Crystal  Space group  Case  Method  Remark  Minimum V–V nearest-neighbor distance [Å]  Smallest separation between any vanadium atom and its nearest aluminum neighbour [Å]  Minimum Al–Al nearest-neighbor distance [Å]
vanadium trialuminide  #139  vacancies created by randomly removing Al atoms, D022 structure, 6.2 per 100 lattice sites, or 8% of the Al sites, begun with parallel moments  DFT (PBEsol)  a cell changed shape, which a film might not allow  3.50  2.51  2.55